## the reaction Rh(CH2CHCH2)3* → Rh(CH2CHCH2)2(CH2CHCH)* + H* on Rh(211) precovered with 7.3 CO per nm², 1.78 nm² cell
optB88-vdW//rev-vdW-DF2 results
remark: the same calculation in rev-vdW-DF2 missed its lab check on clean surfaces' barriers; the barrier may be too high, as the path starts above the reactants' lowest state; any barrier to entering the layer is left out
energy of the activated complex relative to the reactant in the gas phase: -1.40 eV

## the reaction MoHCp(CO)3* → MoHCp(CO)2* + CO* on Mo(110) precovered with 9.1 NH per nm², 1.75 nm² cell
rev-vdW-DF2 results
remark: this method missed its lab check on clean surfaces' barriers; the layer has a lower arrangement that the search missed
energy of the activated complex relative to the reactant in the gas phase: -3.99 eV
transition-state energy relative to that on the clean surface, both referenced to the gas phase: 1.45 eV